| crystal | space group | method | result |
|---|---|---|---|
| Ba4SbTe2I | P2/m, #10 | r2SCAN+rVV10 | Te 5s electron count per atom (filled states) 1.9; VBM-referenced center of mass of the occupied Te 5s partial DOS -10.56 eV; Te 5p electron count per atom (filled states) 5.4; VBM-referenced center of mass of the occupied Te 5p partial DOS -2.28 eV; I 5p electron count per atom (filled states) 5.7; VBM-referenced center of mass of the occupied I 5p partial DOS -4.48 eV |
| CaFe2F10 | Pc | r2SCAN+U | energy above the ground-state hull 8 meV per atom; ρ 3.03 g/cm3 |
| Cr3RhAs4 | P2/m, #10 | r2SCAN | As 4p electron count per atom (filled states) 3.7; arsenic 4p band centre (filled states only, Fermi level at zero) -3.69 eV |
| Sc2IrPt3Sn4 | P-4m2 | r2SCAN | electric field gradient (EFG) Vzz at scandium nuclei 1.03 ×10²¹ V/m²; Sc-site field-gradient asymmetry parameter 0.29; absolute value of eQV_zz/h at the scandium nucleus 5.50 MHz; position of the highest-frequency peak in the scandium NQR spectrum 1.17 MHz |
| C8H12Cl6N6O2Sn | P-1, #2 | r2SCAN+rVV10 | average Bader charge of Sn 2.15 e; average Bader charge of C 0.93 e; average Bader charge of O -1.25 e; average Bader charge of N -1.32 e; average Bader charge of H 0.39 e; average Bader charge of Cl -0.63 e |
| W3Co20B6 | Fm-3m | r2SCAN | magnetization 0.84 T; spin polarization P at the Fermi energy -44 % |
| RbAmTe2 | R-3m, #166 | r2SCAN+rVV10 | theoretical energy gap including spin-orbit interaction 0.00 eV |
| CsNa2VO4 | I-42m, #121 | r2SCAN | Bader volume averaged over Cs sites 32.4 Å^3; Bader volume averaged over Na sites 9.4 Å^3; Bader volume averaged over V sites 7.7 Å^3; Bader volume averaged over O sites 18.7 Å^3 |